Computed values

Formula  Symmetry  System  Functional  Remark  Result  experiment
triclinic Cu5SbAsO10  No. 1  -  r2SCAN  doubtful  net spin moment 0.29 μB per atom  -
tetragonal IrPd  No. 123  -  PBEsol  -  density of states within about 0.4 eV of the Fermi energy 1.298 states/eV per atom; isotropically averaged Drude plasma energy 7.694 eV; ħω_p,ab 7.770 eV; Drude plasma energy ħω_p along the c axis 7.539 eV; orientationally averaged ρλ figure of merit 4.862 10⁻¹⁶ Ω m²; product of resistivity and electron mean free path in the ab plane 4.956 10⁻¹⁶ Ω m²  -
YInSSe2  R3m  -  PBE+D3(BJ)  -  length of lattice vector a 4.000 angstrom; unit-cell edge length c 27.64 angstrom; D_calc 5.121 g/cc; average nearest-neighbour interatomic distance 2.707 angstrom; average interlayer distance d 9.212 angstrom  -
rhombohedral TaSeS  No. 160  sheet, 3 layers  PBE+D3(BJ)  -  density of states within about 0.2 eV of the Fermi energy 0.673 states/eV per atom  -
orthorhombic Ta2NbWAl12  No. 47  Ge incorporated on the Al sublattice (GeAl) (site 1 of 6), 1 in 24  PBE  -  density of states within about 0.4 eV of the Fermi energy 0.237 states/eV per atom  -
tetragonal diplatinum silicide  -  (100) slab, 11.8 Å film  PBEsol  -  density of states within about 0.2 eV of the Fermi energy 0.382 states/eV per atom  -
LiZn3  P63/mmc  (0001) surface, 4.4 Å film  PBE  -  average nearest-neighbour interatomic distance 2.698 angstrom; geometric slab thickness excluding atomic radii 3.042 angstrom; minimum distance between any two atoms 2.663 angstrom  -
monoclinic AlGa5As6  No. 8  (010) slab, 12.2 Å film  LDA  -  EA 4.15 eV  -
TiSn2S6  C2/m  sheet, 1 layer  r2SCAN  -  IP 6.70 eV  -
monoclinic hafnium titanate (HfTiO4)  No. 12  (001) slab, 7.2 Å film  r2SCAN  doubtful: it includes the strain energy of another functional's geometry  surface energy 1.61 J m-2  -
HfZrGe2O8  I-4  Al substituting for Ge (site 2 of 2), 1 in 4  PBEsol  doubtful: it includes the strain energy of another functional's geometry  substitution energy -1.33 eV  -
δ-GaSe  P63mc  -  GLLB-SC  -  m_e* 0.14 m0  GaSe (phase not stated): electron mass = 1.6 m_e (along c, indirect-gap conduction band minimum)
orthorhombic osmium disulfide (OsS2)  No. 58  (100) slab, 4.5 Å film  r2SCAN  -  surface energy 2.28 J m-2  -
triclinic In2PAs  No. 1  -  r2SCAN  -  length of lattice vector a 4.245 angstrom; b lattice parameter 7.357 angstrom; unit-cell edge length c 11.23 angstrom  -
trigonal Ga3AsSb2  No. 156  (11-20) slab, 8.5 Å film  PBE  -  computed VBM–CBM gap 0.68 eV  -
B2 YAu  Pm-3m  -  r2SCAN  -  density of states within about 0.4 eV of the Fermi energy 0.582 states/eV per atom  -